Simulation summary

* the reaction Ru(CH2CHCH2)2(cod)(g) + 3 CH3CH(CH3)OH(g) → Ru(s) + 3 CH3C(CH3)O(g) + 14/3 CH3CHCH2(g), cod: 1,5-cyclooctadiene: RPBE//rev-vdW-DF2 (remark: this method missed its lab check, putting depositions too far uphill) reaction energy (electronic) -1.18 eV, reaction Gibbs energy at 200 °C with all gaseous species at partial pressures of 1 bar -5.51 eV, reaction Gibbs energy at 300 °C with all gaseous species at partial pressures of 1 bar -6.33 eV, reaction Gibbs energy at 400 °C with all gaseous species at partial pressures of 1 bar -7.13 eV
* reaction Mo(N(CH3)2)4(g) + 4 CH3OH(g) → Mo(s) + 4 HCN(g) + 4 CO(g) + 12 H2(g) + 4 CH3(g): RPBE//rev-vdW-DF2 (remark: this method missed its lab check, putting depositions too far uphill) reaction energy (electronic) 17.08 eV, reaction Gibbs energy at 200 °C with all gaseous species at partial pressures of 1 bar 1.13 eV, reaction Gibbs energy at 300 °C with all gaseous species at partial pressures of 1 bar -1.48 eV, reaction Gibbs energy at 400 °C with all gaseous species at partial pressures of 1 bar -4.11 eV
* reaction Rh(acac)3(g) + AlI3(g) + 12 H2(g) → RhAl(s) + 15/2 C2H4(g) + 6 H2O(g) + 3 HI(g), acac: acetylacetonate: RPBE//rev-vdW-DF2 (remark: this method missed its lab check, putting depositions too far uphill) reaction energy (electronic) -0.91 eV, reaction Gibbs energy at 200 °C with all gaseous species at partial pressures of 1 bar -3.12 eV, reaction Gibbs energy at 300 °C with all gaseous species at partial pressures of 1 bar -3.82 eV, reaction Gibbs energy at 400 °C with all gaseous species at partial pressures of 1 bar -4.47 eV
* reaction 29/4 Ni2Si(s) + NiCp(NO)(g) → 1/2 Ni31Si12(s) + 1/4 Si3N4(s) + 1/2 SiO2(s) + 15/4 C(s) + 5/4 CH4(g): r2SCAN+rVV10//rev-vdW-DF2 (remark: this method missed its lab check, putting depositions too far uphill) reaction energy (electronic) -7.96 eV, reaction Gibbs energy at 200 °C with all gaseous species at partial pressures of 1 bar -7.74 eV, reaction Gibbs energy at 300 °C with all gaseous species at partial pressures of 1 bar -7.69 eV, reaction Gibbs energy at 400 °C with all gaseous species at partial pressures of 1 bar -7.63 eV
* reaction of Rh(CH$_2$CHCH$_2$)(CO)$_2$(g) with 1/4 H$_2$O(g) to give Rh(s), 11/12 CH$_3$CHCH$_2$(g) and 9/4 CO(g): RPBE//rev-vdW-DF2 (remark: this method missed its lab check, putting depositions too far uphill) reaction energy (electronic) 1.18 eV, reaction Gibbs energy at 200 °C with all gaseous species at partial pressures of 1 bar -0.23 eV, reaction Gibbs energy at 300 °C with all gaseous species at partial pressures of 1 bar -0.50 eV, reaction Gibbs energy at 400 °C with all gaseous species at partial pressures of 1 bar -0.76 eV
* reaction TaCp(CO)4(g) + 3/2 [Al(N(CH3)2)3]2(g) → Al3Ta(s) + CpH(g) + 9 CH3NCH2(g) + 4 CO(g) + 4 H2(g): RPBE//rev-vdW-DF2 (remark: this method missed its lab check, putting depositions too far uphill) reaction energy (electronic) 13.90 eV, reaction Gibbs energy at 200 °C with all gaseous species at partial pressures of 1 bar 0.63 eV, reaction Gibbs energy at 300 °C with all gaseous species at partial pressures of 1 bar -1.75 eV, reaction Gibbs energy at 400 °C with all gaseous species at partial pressures of 1 bar -4.12 eV
* reaction TiF4(g) + 3/2 Si2Cl6(g) + 9/2 H2(g) → TiSi2(s) + SiF4(g) + 9 HCl(g): rev-vdW-DF2 (remark: this method missed its lab check, putting depositions too far uphill) reaction energy (electronic) 5.59 eV, reaction Gibbs energy at 200 °C with all gaseous species at partial pressures of 1 bar 3.56 eV, reaction Gibbs energy at 300 °C with all gaseous species at partial pressures of 1 bar 3.15 eV, reaction Gibbs energy at 400 °C with all gaseous species at partial pressures of 1 bar 2.73 eV
* reaction Mo((CH3)3CN)2(N(CH3)2)2(g) + 6 SiH2Cl2(g) → MoSi2(s) + 2 CH3C(CH2)CH3(g) + 4 SiHCl3(g) + 2 CH3NCH2(g) + 6 H2(g) + N2(g): r2SCAN+rVV10//rev-vdW-DF2 (remark: this method missed its lab check, putting depositions too far uphill) reaction energy (electronic) 2.37 eV, reaction Gibbs energy at 200 °C with all gaseous species at partial pressures of 1 bar -3.41 eV, reaction Gibbs energy at 300 °C with all gaseous species at partial pressures of 1 bar -4.42 eV, reaction Gibbs energy at 400 °C with all gaseous species at partial pressures of 1 bar -5.45 eV
* reaction Ir(MeCp)(cod)(g) + 14 HCOOH(g) → Ir(s) + 28 CO(g) + 47/2 H2(g), cod: 1,5-cyclooctadiene: rev-vdW-DF2 (remark: this method missed its lab check, putting depositions too far uphill) reaction energy (electronic) 34.71 eV, reaction Gibbs energy at 200 °C with all gaseous species at partial pressures of 1 bar 4.19 eV, reaction Gibbs energy at 300 °C with all gaseous species at partial pressures of 1 bar -0.89 eV, reaction Gibbs energy at 400 °C with all gaseous species at partial pressures of 1 bar -6.01 eV
* reaction 2 NiCp2(g) + 3/2 SiH3Cl(g) → Ni2Si(s) + 4 CpH(g) + 1/2 SiHCl3(g): RPBE//rev-vdW-DF2 (remark: this method missed its lab check, putting depositions too far uphill) reaction energy (electronic) -3.50 eV, reaction Gibbs energy at 200 °C with all gaseous species at partial pressures of 1 bar -3.95 eV, reaction Gibbs energy at 300 °C with all gaseous species at partial pressures of 1 bar -4.09 eV, reaction Gibbs energy at 400 °C with all gaseous species at partial pressures of 1 bar -4.21 eV
* the reaction Ta(N(CH3)2)5(g) + 2 SiH3N(CH3)2(g) → TaSi2(s) + 2 CH3NCH2(g) + 5 HCN(g) + 13/2 H2(g) + 5 CH4(g): RPBE//rev-vdW-DF2 (remark: this method missed its lab check, putting depositions too far uphill) reaction energy (electronic) 5.60 eV, reaction Gibbs energy at 200 °C with all gaseous species at partial pressures of 1 bar -6.48 eV, reaction Gibbs energy at 300 °C with all gaseous species at partial pressures of 1 bar -8.63 eV, reaction Gibbs energy at 400 °C with all gaseous species at partial pressures of 1 bar -10.78 eV
* reaction TiI4(g) + 3/5 [AlI3]2(g) + 7/2 H2(g) → TiAl(s) + 1/5 AlI3(g) + 7 HI(g): r2SCAN+rVV10//rev-vdW-DF2 (remark: this method missed its lab check, putting depositions too far uphill) reaction energy (electronic) 7.37 eV, reaction Gibbs energy at 200 °C with all gaseous species at partial pressures of 1 bar 5.65 eV, reaction Gibbs energy at 300 °C with all gaseous species at partial pressures of 1 bar 5.34 eV, reaction Gibbs energy at 400 °C with all gaseous species at partial pressures of 1 bar 5.03 eV